Computed values

β-Ga2O3 (C2/m), Hf on Ga's site, octahedral Ga site, charge +1 / hybrid DFT (HSE06) / Hf–O interatomic distance (2 closest O neighbours): 2.01 Å / Hf–O bond-stretching force constant (2 nearest O neighbours): 11.4 eV/Å² / d(Hf–O) for the 3rd nearest O atom: 2.02 Å / Hf–O stretching force constant for the 3rd nearest O atom: 10.0 eV/Å² / interatomic distance r(Hf–O) to the 4th closest O atom: 2.10 Å / bond-stretching force constant k between Hf and its 4th closest O atom: 6.3 eV/Å²